compound, space group, theory, free-carrier plasma frequency [eV], Fermi-surface rms average of v_F [×10⁵ m/s], product of electrical resistivity ρ and carrier mean free path λ [×10⁻¹⁶ Ω m²], lowest plasma frequency ω_p [eV], maximum plasma frequency [eV], ρλ along the most favorable axis [×10⁻¹⁶ Ω m²]
monoclinic Y6IrSe3S2, #12, DFT (r2SCAN), 2.76, 4.14, 28.5, 2.15, 3.33, 21.0
Sc5Tl6, Immm, DFT (r2SCAN), 2.76, 3.79, 29.2, 2.57, 3.07, 24.3
trigonal Ba3NiRuIrO9, #164, r2SCAN+U, 0.57, 0.73, 118, 0.19, 0.69, 83.2
Au4InSb, Cm, DFT (r2SCAN), 5.62, 10.2, 17.0, 3.07, 6.54, 12.8